First-principles data

formula & space group & system & theory & E$_{strain}$ [meV per atom] & σ$_{shear}$ [GPa] \\
\hline
TlNbOBr4 & C2 & +5.4% shear strain between [010] and [100] & rev-vdW-DF2 & 3.001 & 0.643 \\